Computed values

Compound & Space group & Functional & C_abs/V of a small sphere in water (400–700 nm) [μm²/μm³] & C_abs/V of a small sphere in water (700–1350 nm) [μm²/μm³] \\
\hline
Hf3Ti & P6_3/mmc, no. 194 & DFT-r2SCAN & 12 & 4.2 \\